The (Si_Hf–N_i) defect complex in monoclinic HfO2 (global-minimum configuration found for each charge state) was studied in DD-r²SCAN (remark: not checked against measurements), where its trace of the relaxation volume tensor for q = +1, EF at the VBM equals 6.0 Å³, its Ω_rel for q = +1 with EF at the conduction-band minimum equals 7.3 Å³, its change in formation energy per unit tensile biaxial strain in the (001) plane for charge state +1 with the Fermi level at the valence band maximum equals 42 meV/% and its first derivative of the defect formation energy with respect to tensile strain, [100] uniaxial stress, q = +1, Fermi level pinned at the top of the valence band equals -65 meV/%.

Within r2SCAN meta-GGA, Na on Al's site in wurtzite AlN (space group P63mc) (in its lowest form at each charge) (remark: not checked against measurements) is found to have a trace of the relaxation volume tensor for q = -1, EF at the VBM of 9.5 Å³, an Ω_rel for q = -1 with EF at the conduction-band minimum of 2.8 Å³, a change in formation energy per unit tensile biaxial strain in the (001) plane for charge state -1 with the Fermi level at the valence band maximum of -302 meV/%, a minimum ∂E_form/∂ε over orientations, uniaxial tension along [100] with lateral relaxation, charge state -1, Fermi level at Ev of -123 meV/% and a max. dE_f/dε over orientations (uniaxial stress ∥ [100], tensile ε > 0, q = -1, EF = E_VBM) of -100 meV/%.

Within r2SCAN meta-GGA, interstitial Ga in 3C-SiC (space group F-43m) (in the lowest form on its migration path) (remark: a rival form or path lies close; not checked against measurements) is found to have a trace of the relaxation volume tensor for q = +3, EF at the VBM of 12.8 Å³ and an Ω_rel for q = +3 with EF at the conduction-band minimum of 11.5 Å³.

Within DD-r²SCAN, Fe_i in alpha-quartz SiO2 (space group No. 154) (global-minimum configuration found for each charge state) (remark: not checked against measurements) is found to have a trace of the relaxation volume tensor for q = +2, EF at the VBM of 4.3 Å³ and an Ω_rel for q = +2 with EF at the conduction-band minimum of 45.6 Å³.

The (V_C–H_i) defect complex in diamond (C) (global-minimum configuration found for each charge state) was studied in HSEsol, where its trace of the relaxation volume tensor for q = -1, EF at the VBM equals 2.0 Å³, its Ω_rel for q = -1 with EF at the conduction-band minimum equals 1.1 Å³, its change in formation energy per unit tensile biaxial strain in the (001) plane for charge state -1 with the Fermi level at the valence band maximum equals -103 meV/%, its minimum ∂E_form/∂ε over orientations, uniaxial tension along [110] with lateral relaxation, charge state -1, Fermi level at Ev equals -82 meV/% and its max. dE_f/dε over orientations (uniaxial stress ∥ [110], tensile ε > 0, q = -1, EF = E_VBM) equals -20 meV/%.

Within r2SCAN meta-GGA, C_O in zinc oxide (ZnO) (global-minimum configuration found for each charge state) (remark: not checked against measurements) is found to have a trace of the relaxation volume tensor for q = -1, EF at the VBM of 1.9 Å³, an Ω_rel for q = -1 with EF at the conduction-band minimum of 0.3 Å³, a change in formation energy per unit tensile biaxial strain in the (001) plane for charge state -1 with the Fermi level at the valence band maximum of -7 meV/%, a minimum ∂E_form/∂ε over orientations, uniaxial tension along [100] with lateral relaxation, charge state -1, Fermi level at Ev of -24 meV/% and a max. dE_f/dε over orientations (uniaxial stress ∥ [100], tensile ε > 0, q = -1, EF = E_VBM) of 9 meV/%.

P_i in zinc blende SiGe (alloy with ordered site occupancies, in the most stable geometry found along its diffusion pathway) was studied in r2SCAN meta-GGA (remark: a rival form or path lies close; not checked against measurements), where its trace of the relaxation volume tensor for q = +1, EF at the VBM equals 23.1 Å³ and its Ω_rel for q = +1 with EF at the conduction-band minimum equals 20.3 Å³.

F on O's site next to interstitial H in alpha-quartz GeO2 (space group P3121) (in its lowest form at each charge) was studied in HSE06 hybrid DFT (remark: not checked against measurements), where its relaxation volume in charge state 0 equals 14.2 Å³, its biaxial strain coefficient of the formation energy, (001) plane, tensile strain positive, charge state q = 0 equals -31 meV/%, its dE_f/dε for uniaxial stress ∥ [100] (ε > 0 in tension, q = 0, min. over orientations) equals -29 meV/% and its maximum ∂E_form/∂ε over orientations, uniaxial tension along [100] with lateral relaxation, charge state 0 equals 2 meV/%.